Calculated properties

At the r2SCAN on r2SCAN+rVV10 geometries level, a surface Hf atom (bonded to 6 O, and to O of the adsorbate; 3.1 Å below the adsorbate-free surface's top heavy atom) beside intact adsorbed MoO2Cl2 on amorphous HfO2 with 6.7 OH per nm² (coverage 0.84 per nm²) (remark: one small patch, and a learned potential made the glass) shows a Bader charge on Hf in the ground state of 2.69 e and an atoms-in-molecules (AIM) charge on Hf with the core vacancy present and its charge counted of 2.84 e.